{"formula": "TiAc2Ge2O9", "sg": "I222", "case": "start: r²SCAN", "xc": "G₀W₀@r2SCAN", "G0W0-corrected r2SCAN minimum direct band gap [eV]": 3.80, "Eg,dir − Eg (G0W0 on r2SCAN) [eV]": 0.00}
{"formula": "Li2WO6Te", "sg": "R3", "xc": "hybrid DFT (HSE06)", "calculated minimum direct band gap [eV]": 4.61}
{"formula": "HgZn3", "sg": "P63/mmc", "xc": "r2SCAN, from the Fermi surface", "direction-averaged plasma frequency [eV]": 8.26}
{"formula": "R-Nb2O5", "xc": "DFT (r2SCAN)", "εs": 21.7, "measured": "Nb2O5 (amorphous): static permittivity 40"}
{"formula": "Er3LiSiS7", "sg": "P6_3", "xc": "DFT (r2SCAN)", "electronic contribution to the dielectric constant": 6.50}
{"formula": "InPd5Br", "sg": "P4/mmm", "xc": "DFT (PBEsol)", "atomic volume [Å3/atom]": 17.2}
{"formula": "ThGeSe", "sg": "I4/mmm", "xc": "DFT (r2SCAN)", "atomic volume [Å3/atom]": 24.2}
{"formula": "HfKSe2", "sg": "R-3m", "xc": "DFT (r2SCAN)", "formation energy from the elements [eV/atom]": -1.48}
{"formula": "HoGa2", "sg": "Imma", "xc": "a learned potential, Reuss's bound at 300 K, on a structure that the potential relaxed and DFT didn't", "MLFF Reuss bound on the bulk modulus at room temperature [GPa]": 77.8}
{"formula": "Ni2CaSi2", "sg": "I4/mmm", "case": "wavelength: 633, thickness: 10", "xc": "PBEsol, from the optical spectrum", "plasma frequency ωp of the free electrons [eV]": 5.43}
{"formula": "GaCa2Si3", "sg": "P3m1", "xc": "linear response in PBEsol", "electron-phonon coupling constant λ": 0.98}
{"formula": "TiCa4Ge3N8", "sg": "P-4", "xc": "DFT (r2SCAN)", "atomic volume [Å3/atom]": 13.5}
{"formula": "NbPtSn", "sg": "F-43m", "xc": "DFT (PBE)", "maximum magnetic moment on an individual atom [μ_B]": 0.61, "magnetisation μ0M [T]": 0.17, "Fermi-level spin polarization magnitude [%]": 71, "magnetic energy difference ΔE = E_other − EFM (lowest-energy other order) [meV per magnetic atom]": 29}
{"formula": "AuCsH3", "sg": "I4/mmm", "xc": "r2SCAN+rVV10", "dn_avg/dP [10⁻³ per GPa]": 83.73, "largest stress-optical coefficient [per TPa]": 179.7, "largest longitudinal-mode acousto-optic figure of merit [10⁻¹⁵ s³/kg]": 767.72, "Brillouin figure (n⁷p²/ρv)_max [10⁻⁹ m² s/kg]": 2756.5}
{"formula": "B4N4H3F3", "sg": "R3", "xc": "r2SCAN+rVV10", "crystallographic density Dx [g cm⁻³]": 2.13, "decomposition energy ΔEd (compound minus competing phases) [meV/atom]": 127, "cohesive energy per atom [eV/atom]": 5.41}
{"formula": "RhSi3As3", "sg": "Cm", "xc": "r2SCAN+rVV10", "atomic volume [Å3/atom]": 18.4}
{"formula": "AlPO4", "sg": "C222_1", "xc": "G₀W₀@r2SCAN", "offset of the lowest direct bandgap above the fundamental bandgap in one-shot GW before excitonic corrections [eV]": 0.00}
{"formula": "NaTaS3", "sg": "Cmcm", "xc": "DFT (r2SCAN)", "formation energy from the elements [eV/atom]": -1.15}
{"formula": "Zr2Se3S", "sg": "R-3m", "xc": "DFT (r2SCAN)", "electronic dielectric permittivity εel (r2SCAN meta-GGA)": 10.28}
{"formula": "LiGeBr3", "sg": "Pnma", "xc": "a symmetry test for piezoelectricity", "magnitude of d33 along [001] [pC/N]": 0.0, "maximum thickness-extensional electromechanical coupling k_t² [%]": 0.0, "d33,max [pC/N]": 0.0, "largest e33 over all crystal orientations [C m⁻²]": 0.00, "max. clamped-film piezoelectric constant e31,f [C m⁻²]": 0.00, "maximum piezoelectric voltage constant g33 [mV m/N]": 0}
{"formula": "CaSi2", "sg": "Cmmm", "xc": "DFT (r2SCAN)", "formation energy from the elements [eV/atom]": -0.35, "measured": "CaSi2 (R-3m): formation enthalpy -151.04 kJ/mol"}
{"formula": "CuCd", "sg": "Pm-3m", "xc": "PBEsol with the coupling to phonons", "linear specific heat coefficient [mJ/(mol K²)]": 1.59}
{"formula": "Rh9Y4Ge5", "sg": "R-3m", "xc": "DFT (r2SCAN)", "magnetization M [μ_B/atom]": 0.00}
{"formula": "YbBe2Si2", "sg": "C2/m", "xc": "DFT (r2SCAN)", "atomic volume [Å3/atom]": 14.3}